| crystal | functional | energy relative to quartz [kJ/mol per T] |
|---|---|---|
| AlPO₄ cancrinite framework at a temperature of 293 K and a pressure of 3.4 bar | PBE-D3(BJ) | 10.4 |